Calculated properties

[DFT (r2SCAN)] AuLi3 in #225: K0 = 36 GPa